{"formula": "diamond cubic Si", "sg": "Fd-3m", "case": "S on Si's site next to a vacancy of Si, charge +1, spin 1/2, about Cs symmetry, nucleus: Si with 3 Si at 2.34 Å, with the most spin", "xc": "r²SCAN on HSE06 geometries", "remark": "the isotropic part lacks core polarization", "Si-29 contact hyperfine constant [MHz]": -328, "anisotropic part b of the silicon-29 hyperfine interaction (where A∥ = a + 2b) [MHz]": -55.7}